First-principles data

* HfO2:(Ca,Nb) in the polar Pca2₁ phase, on 3.12% and 6.25% of cation sites respectively, stress-free, one quasi-random Hf29Nb2CaO64 cell, single domain, axis 1 the long one and 3 along the polarization as counted from fluorite: DFT-LDA (remark: not checked against measurements) elastic constant C11 417 GPa, elastic constant C22 407 GPa, elastic constant C33 390 GPa, elastic constant C23 137 GPa, elastic constant C13 132 GPa, elastic constant C12 168 GPa
* quartz (silica) (P3221), hafnium-for-silicon substitution neighboring a vacant oxygen site, net spin 0 μB at charge 0 and 1 μB at charge -1: DD-r²SCAN (remark: the same atoms are lower as another defect; such barriers missed their lab check, and real ones can be far lower) Marcus capture barrier (electron capture at charge 0) 0.11 eV